Computed values

Q: What does PBEsol give for a (11-20)-oriented surface of In2GaSbAs2 (P3m1, trigonal) (6.5 Å thick layer)?
A: The avg. NN distance rNN is 2.589 angstrom, the z_max − z_min of the slab's atomic positions is 5.225 angstrom and the shortest interatomic distance d_min is 2.469 angstrom.

Q: What does PBE give for a phosphorus atom occupying an oxygen lattice site (PO) (next to 6 Mg) in Mg2ZnO3 (P-3m1, trigonal) (sublattice concentration 1/27)?
A: The calculated maximum bandgap in the neighbourhood of the Fermi energy is 1.130 eV and the calculated occupied-unoccupied gap is 0.000 eV.

Q: What does r²SCAN+rVV10 give for ordered Sn0.5Si0.5O2 (Cmmm, orthorhombic)?
A: The volume is 9.8 A^3/atom.

Task: estimate the r2SCAN result for HfZr7C8 (C2/m).
Answer: volume 13.0 A^3/atom

Q: What does optB88-vdW give for Ti2CN (P-3m1)?
A: The calculated E_gap is 0.00 eV.

Task: estimate the PET-OMat-S (machine-learned potential) result for NaAu3 (Fm-3m, cubic).
Answer: heat of formation -0.16 eV per atom

Task: estimate the LDA result for ordered NaAlSi0.5Ge0.5 (P4mm, tetragonal).
Answer: DOS within ~0.4 eV of EF 0.155 states/eV per atom

Task: estimate the PBEsol result for a (110)-oriented surface of Heusler Co2MnGa (Fm-3m, cubic) (6.0 Å thick layer).
Answer: surface energy per unit area 2.45 J/m2

Q: What does PBE give for B substituting for C (next to 1 Si) in Sn2Si3C2Ge3 (P1) (1 in 6)?
A: The DOS within ~0.4 eV of EF is 0.120 states/eV per atom.

Q: What does PET-OMat-S (machine-learned potential) give for TiTaSi4 (Amm2)?
A: The volume is 14.7 A^3/atom.

Task: estimate the PBE result for a neutral Nb vacancy (site 1 of 2) in TaNbN2 (Cm) (24-atom cell).
Answer: DOS within ~0.4 eV of EF 0.224 states/eV per atom

Q: What does WC give for ordered Hf0.5Zr0.5Nb2CN2 (C2/m, monoclinic) (remark: doubtful: it includes the strain energy of another functional's geometry)?
A: The heat of formation is -1.38 eV per atom.